DFT results

DFT (PBE) predicts that Ag5CuGaSn (Pmm2) (+1.5% uniaxial strain along [100], other dimensions held) has a density of states within about 0.2 eV of the Fermi energy of 0.278 states/eV per atom, a strain energy of 1.497 meV/atom and a uniaxial stress (tension positive) of 1.868 GPa. Measurements on Pb (Fm-3m) find a density of 11.34 g/cm³ (at STP). DFT (PBEsol) predicts that body-centered cubic lead has a D_calc of 11.51 g/cm³, a mean NN distance of 3.387 Å, an a of 3.910 Å and a Pb-site bond length averaged over the 8 nearest neighbours of 3.387 Å. DFT (PBEsol) predicts that NiO (nickel oxide) (#166) (under +5.4% shear between [1-100] and [0001]) has a net magnetic moment μ of 0.00 μ_B/atom. MACE-MPA-0+D3(BJ) (machine-learned potential) gives Na2GeS3 (#36) a formation enthalpy of -0.93 eV per atom.